an isolated neutral Ga–Cs atom pair (lowest state found, E(AB) − E(A) − E(B)) was studied in scalar-relativistic ωB97M-V (remark: not checked against measurements), where its interaction energy ΔE_int at 0.3 Å equals 10064.9 eV, its interaction energy ΔE_int at 0.35 Å equals 6805.4 eV, its interaction energy ΔE_int at 0.4 Å equals 4768.6 eV, its interaction energy ΔE_int at 0.45 Å equals 3351.6 eV, its interaction energy ΔE_int at 0.5 Å equals 2416.9 eV and its interaction energy ΔE_int at 0.6 Å equals 1358.6 eV.

Within scalar-relativistic Hartree-Fock, an isolated neutral Hg–Pb atom pair (lowest state found, E(AB) − E(A) − E(B)) (remark: not checked against measurements; lacks spin-orbit coupling, which matters here) is found to have an interaction energy ΔE_int at 2 Å of 6.737 eV, an interaction energy ΔE_int at 2.2 Å of 2.943 eV, an interaction energy ΔE_int at 2.4 Å of 1.230 eV, an interaction energy ΔE_int at 2.6 Å of 0.463 eV and an interaction energy ΔE_int at 2.8 Å of 0.131 eV.

Within scalar-relativistic PBE0, an isolated neutral Br–In atom pair (lowest state found, E(AB) − E(A) − E(B)) (remark: not checked against measurements) is found to have an interaction energy ΔE_int at 0.3 Å of 10259.4 eV, an interaction energy ΔE_int at 0.35 Å of 6952.8 eV, an interaction energy ΔE_int at 0.4 Å of 4926.6 eV, an interaction energy ΔE_int at 0.45 Å of 3468.1 eV, an interaction energy ΔE_int at 0.5 Å of 2498.1 eV and an interaction energy ΔE_int at 0.6 Å of 1408.3 eV.

Within scalar-relativistic r²SCAN, an isolated neutral Pd–Pt atom pair (lowest state found, E(AB) − E(A) − E(B)) (remark: not checked against measurements) is found to have an interaction energy ΔE_int at 0.4 Å of 8020.7 eV, an interaction energy ΔE_int at 0.45 Å of 5562.2 eV, an interaction energy ΔE_int at 0.5 Å of 3965.5 eV, an interaction energy ΔE_int at 0.6 Å of 2168.1 eV, an interaction energy ΔE_int at 0.7 Å of 1244.2 eV and an interaction energy ΔE_int at 0.8 Å of 724.4 eV.

an isolated pair of neutral Cu and Cs atoms (lowest electronic state found, relative to the separate atoms) was studied in scalar-relativistic r²SCAN (remark: not checked against measurements), where its interaction energy ΔE_int at 0.8 Å equals 442.6 eV, its interaction energy ΔE_int at 0.9 Å equals 266.0 eV, its interaction energy ΔE_int at 1 Å equals 162.4 eV, its interaction energy ΔE_int at 1.1 Å equals 101.5 eV, its interaction energy ΔE_int at 1.2 Å equals 64.82 eV and its interaction energy ΔE_int at 1.3 Å equals 41.92 eV.

Within scalar-relativistic CCSD(T), an isolated neutral Al–Y atom pair (lowest state found, E(AB) − E(A) − E(B)) (remark: not checked against measurements) is found to have an interaction energy ΔE_int at 1.2 Å of 50.15 eV, an interaction energy ΔE_int at 1.3 Å of 33.66 eV, an interaction energy ΔE_int at 1.4 Å of 22.70 eV, an interaction energy ΔE_int at 1.5 Å of 15.45 eV, an interaction energy ΔE_int at 1.6 Å of 10.62 eV and an interaction energy ΔE_int at 1.8 Å of 5.089 eV.

an isolated neutral Mg–Br atom pair (lowest state found, E(AB) − E(A) − E(B)) was studied in scalar-relativistic MP2 (remark: not checked against measurements; the basis may hold a barely bound electron too tightly), where its interaction energy ΔE_int at 0.6 Å equals 507.1 eV.

Within scalar-relativistic CCSD(T), an isolated neutral Ar–Nb atom pair (lowest state found, E(AB) − E(A) − E(B)) (remark: not checked against measurements) is found to have an interaction energy ΔE_int at 0.8 Å of 311.9 eV, an interaction energy ΔE_int at 0.9 Å of 199.0 eV, an interaction energy ΔE_int at 1 Å of 128.8 eV, an interaction energy ΔE_int at 1.1 Å of 86.33 eV, an interaction energy ΔE_int at 1.2 Å of 58.29 eV and an interaction energy ΔE_int at 1.3 Å of 39.64 eV.

Within scalar-relativistic LDA, an isolated neutral Au–Tl atom pair (lowest state found, E(AB) − E(A) − E(B)) (remark: not checked against measurements) is found to have an interaction energy ΔE_int at 0.45 Å of 8281.3 eV, an interaction energy ΔE_int at 0.5 Å of 5761.7 eV, an interaction energy ΔE_int at 0.6 Å of 3028.9 eV, an interaction energy ΔE_int at 0.7 Å of 1711.1 eV, an interaction energy ΔE_int at 0.8 Å of 1008.1 eV and an interaction energy ΔE_int at 0.9 Å of 614.8 eV.

an isolated pair of neutral As and Hf atoms (lowest electronic state found, relative to the separate atoms) was studied in scalar-relativistic r²SCAN (remark: not checked against measurements), where its interaction energy ΔE_int at 0.8 Å equals 477.3 eV and its interaction energy ΔE_int at 0.9 Å equals 292.0 eV.

an isolated pair of neutral Ar and Cu atoms (lowest electronic state found, relative to the separate atoms) was studied in scalar-relativistic PBE0 (remark: not checked against measurements), where its interaction energy ΔE_int at 1.8 Å equals 2.012 eV, its interaction energy ΔE_int at 2 Å equals 0.912 eV, its interaction energy ΔE_int at 2.2 Å equals 0.468 eV, its interaction energy ΔE_int at 2.4 Å equals 0.266 eV, its interaction energy ΔE_int at 2.6 Å equals 0.159 eV and its interaction energy ΔE_int at 2.8 Å equals 0.094 eV.

an isolated neutral Kr–Sr atom pair (lowest state found, E(AB) − E(A) − E(B)) was studied in scalar-relativistic MP2 (remark: not checked against measurements; less sure, as one determinant describes the pair poorly), where its interaction energy ΔE_int at 1.1 Å equals 138.4 eV and its interaction energy ΔE_int at 1.2 Å equals 98.27 eV.

Within scalar-relativistic r²SCAN, an isolated neutral Ag–Os atom pair (lowest state found, E(AB) − E(A) − E(B)) (remark: not checked against measurements) is found to have an interaction energy ΔE_int at 0.9 Å of 422.8 eV and an interaction energy ΔE_int at 1 Å of 258.5 eV.

Within scalar-relativistic r²SCAN, an isolated neutral He–Co atom pair (lowest state found, E(AB) − E(A) − E(B)) (remark: not checked against measurements; r2SCAN's free Co atom has a configuration that isn't the lowest in CCSD(T)) is found to have an interaction energy ΔE_int at 2.8 Å of 0.041 eV.

Within scalar-relativistic ωB97M-V, an isolated neutral C–Cr atom pair (lowest state found, E(AB) − E(A) − E(B)) (remark: not checked against measurements) is found to have an interaction energy ΔE_int at 0.1 Å of 10412.2 eV, an interaction energy ΔE_int at 0.125 Å of 7286.2 eV, an interaction energy ΔE_int at 0.15 Å of 5342.8 eV, an interaction energy ΔE_int at 0.2 Å of 3100.6 eV, an interaction energy ΔE_int at 0.25 Å of 1922.5 eV and an interaction energy ΔE_int at 0.3 Å of 1261.3 eV.

an isolated neutral Pt–Pb atom pair (lowest state found, E(AB) − E(A) − E(B)) was studied in scalar-relativistic MP2 (remark: not checked against measurements; lacks spin-orbit coupling, which matters here), where its interaction energy ΔE_int at 2 Å equals -1.596 eV and its interaction energy ΔE_int at 2.2 Å equals -4.210 eV.